Calculated properties

SrAl$_2$O$_4$ (strontium aluminum oxide) [#5]
functional: r2SCAN+rVV10
density ρ: 3.58 g cm⁻³
energy above the convex hull of competing phases: 15 meV/atom
E$_{coh}$: 6.31 eV/atom